Compound  Symmetry  System  Functional  Remark  Result  experiment
HgZnSi2As3P  Pc  -  r2SCANh  -  magnetization M 0.00 μB/atom  -
TiNiPt2  P4/mmm, No. 123  (1 1 0) surface, spin-unpolarized  r²SCAN  -  surface energy 2.45 J m-2  -
KBaSb  F-43m, No. 216  temperature: 900, bands: hse06, carriers: holes, doping: 19  AMSET without the carriers' screening of phonons (r2SCAN's bands fitted to HSE06's, with spin-orbit coupling)  -  μh (AMSET, 900 K) 0.0 cm²/(V s); AMSET hole mobility along the second-best axis at 900 K 0.0 cm²/(V s); POP share of the total hole scattering rate at 900 K (pure crystal) 90 %; polar optical phonon scattering rate of holes in the pure crystal at 900 K 835.6 per ps; μp from AMSET at 900 K and 10¹⁹ holes/cm³ 0.0 cm²/(V s); AMSET-predicted p-type electrical conductivity at a carrier density of 10¹⁹ cm⁻³ and T = 900 K 1 S/cm  -
TaWC2  P63/mmc, No. 194  -  r²SCAN  -  E_form -0.20 eV/atom  -
AgInS2  R-3m  -  r²SCAN  -  bulk elastic modulus 77 GPa  AgInS2 (chalcopyrite, I-42d): bulk modulus 54.1 GPa
RbTaN2  Fd-3m, No. 227  -  r²SCAN  -  shear modulus G 31.6 GPa; modulus of elasticity in tension 86.5 GPa  -
LiInTe2  P-4m2, No. 115  -  HSE06  -  calculated smallest direct band-gap energy Eg,dir 1.69 eV  LiInTe2 (tetragonal, I-42d): band gap 1.5 eV (direct)
LiTa8Mo4N16  P4/mmm  wavelength: 633, thickness: 10  r2SCAN, for the best-conducting or the mean polarisation  above a zero of ε1 at 2.52 eV that is too damped to count  lowest plasmon resonance energy (max-conductivity or avg. polarization) 15.59 eV  -